Simulation summary

A surface Ru atom (bonded to H and 9 Ru; level with the adsorbate-free surface's top heavy atom; one of 2 alike) beside the adsorbed product of the step Me* → CH2* + H* (earlier: Me is adsorbed alone) on clean Ru(0001) surface (coverage 0.99 per nm²) was studied in RPBE ΔSCF on r2SCAN+rVV10 geometries (remark: the product may have lower forms), where its Ru 3d5/2 XPS peak position on a Fermi-referenced binding-energy scale calibrated with one measured line equals 279.71 eV and its Ru 3d5/2 core-level shift with respect to the substrate line equals -0.29 eV.